DFT results

| compound | symmetry | system | lab value | method | remark | m$_e$* [m0] |
|---|---|---|---|---|---|---|
| Pb$_2$SeBr$_2$ | R$\bar{3}$m | - | - | r2SCAN+rVV10 | - | 0.29 |
| AgSc4AlSe8 | P-42m | +2.4% uniaxial strain along [100] | - | LDA | doubtful | 1.70 |
| MgHgGe$_2$P$_4$ | I$\bar{4}$ | +2.4% uniaxial deformation along [001], cell otherwise fixed | - | r2SCAN | - | 0.11 |
| chalcopyrite CuGaTe$_2$ | - | -1.5% uniaxial deformation along [100] | - | HSE06 | - | 0.10 |
| HfZr$_3$SnO$_{10}$ | R3m | - | - | r2SCAN | - | 2.17 |
| K$_2$PdS$_2$ | Pbam | - | - | PBEsol | doubtful | 0.90 |
| C$_5$H$_{13}$Cl$_3$N$_2$Zn | P2$_1$ | - | - | HLE17 | - | 1.39 |
| K$_2$Pt$_4$SeS$_5$ | Cm | keeping the Rb$_2$Pt$_4$SeS$_5$ lattice | - | r2SCAN | - | 0.48 |
| R-Nb$_2$O$_5$ | - | under biaxial strain of +1.5% in the (100) plane | Nb2O5 (α): electron mass = 4 m_e (oxygen-deficient, n-type, Seebeck effect) | AM05 | - | 0.70 |
| Pb2Cd4SSe5 | P3m1 | - | - | HSE06 | - | 0.23 |
| CAuClSe | Cmcm | under biaxial strain of -1% in the (010) plane | - | LDA | - | 0.96 |
| ZrSn$_5$N$_8$ | R$\bar{3}$m | - | - | GLLB-SC | - | 0.15 |
| CSe2 | Pa-3 | at 1.5 GPa | - | rVV10 | - | 1.45 |
| CdSiF$_6$ | R$\bar{3}$ | - | - | PBEsol | - | 0.58 |
| Cs$_2$NaIrO$_6$ | Fm$\bar{3}$m | - | - | PBEsol | - | 0.95 |
| Cs$_3$KAg$_2$Sb$_2$ | Pm | - | - | TPSS | - | 0.39 |
| In3Al2PSb4 | C2 | - | - | WC | - | 0.04 |
| RbF5 | I41/amd | - | - | optB88-vdW | - | 0.40 |
| Mg2Cd2ZnSe5 | Cm | - | - | PBEsol | - | 0.12 |
| α-quartz SiO$_2$ | - | - | SiO2 (amorphous): electron mass = 0.5 m_e (film, tunnelling effective mass, thermally grown thin oxide, Fowler-Nordheim tunnelling) | r2SCAN | - | 0.50 |
| Li$_2$HgGeS$_2$Se$_2$ | Fmm2 | under biaxial strain of +2% in the (001) plane | - | SCAN+rVV10 | - | 0.18 |
| Cu3K2RbAs2 | R-3m | - | - | LDA | - | 0.39 |
| NaSrHfNbO6 | F-43m | +3% biaxial strain in the (001) plane | - | LAK | - | 0.62 |
| NaBa4Ta3O12 | Im-3m | +3% shear strain between [110] and [001] | - | HSE06 | doubtful: the result may have an error that comes from the set-up or the analysis | 0.77 |